First-principles data

We ran hybrid DFT (HSE06) on La substituting for Y (La_Y) in Y-Sc-Pd-In compound YSc2Pd4In [#166] (1 in 4) and found that its DOS near EF (about ±0.4 eV) is 0.465 states/eV per atom.

When Sc substituting for Ge (Sc_Ge) in beta-germanium(IV) nitride [#176] (1 in 12) is calculated with vdW-DF2 (remark: doubtful: it includes the strain energy of another functional's geometry), the ΔE_sub is -2.34 eV.

We ran DFT-PBEsol on F substituting for B in Ba2Pd6BAs [R-3m] (1 in 4) and found that its DOS near EF (about ±0.4 eV) is 0.476 states/eV per atom.

When a 2D sheet of hafnium triselenide (HfSe3) [#11] (2 layers) is calculated with HSE06+D3, the ionization potential is 5.79 eV.

We ran OFR2 on Ag substituting for Pd (Ag_Pd) (7-fold site) in Sr-Pt-Pd compound Sr3PtPd8 [#12] (1 in 24) and found that its DOS near EF (about ±0.4 eV) is 0.623 states/eV per atom.

When NbPtSe4Sn2Te4 [#10] is calculated with r2SCAN+D3(BJ), the formation energy is -0.37 eV per atom.

When Zr3S3Se2Te [Cm] is calculated with r2SCAN+D3(BJ), the formation energy is -1.63 eV per atom.

We ran SevenNet-l3i5 (machine-learned potential) on Cr substituting for Mn (Cr_Mn) in Mn2Pd4SnSb (manganese palladium tin antimonide) [#166] (1 in 8) and found that its ΔE_sub is 0.38 eV.